{"compound": "72.6SiO₂–18.5Sc₂O₃–8.9Al₂O₃ glass (mol%)", "method": "HSE", "remark": "a learned potential made the glass", "calculated band gap including tail states [eV]": 5.55}